r²SCAN ΔSCF on r²SCAN+rVV10 geometries run on hydroxylated m-ZrO₂(001) at a bridging OH coverage of 7.5 nm⁻², surface Zr atom (bonded to 6 O, and to O of the adsorbate; 1.1 Å below the adsorbate-free surface's top heavy atom) beside the adsorbed product of the step O-Hf(C5H5)(NMe2)2* + H2O → O-Hf(C5H5)(NMe2)(OH)* + HNMe2 (earlier: HfCp(NMe2)3 binds at O-H and loses NMe2 as HNMe2), coverage 0.93 per nm² (remark: its lab check passed, but had no case like this; the product may have lower forms; less sure, as electrons probably drifted into a level that the hole pulls down; less sure for a transition metal in a compound) finished: Zr 3d5/2 chemical shift referenced to the substrate's own Zr 3d5/2 line = -0.21 eV, final-state contribution to the Zr 3d5/2 core-level shift relative to the substrate peak = 0.11 eV